Simulation summary

## V_N near the Si3N4/GaN(1-100) interface, distance to interface 2 = 1.3 Å, in a-Si3N4, Si coordination number 3
HISS results
remark: one site in one model; one charge is only metastable; not converged with the cell's size; the same calculation in HSE06 missed its lab check
Fermi level position above the GaN VBM where the stable charge state changes between +1 and 0: 4.64 eV
Fermi level position above the GaN VBM where the stable charge state changes between +1 and -1: 4.33 eV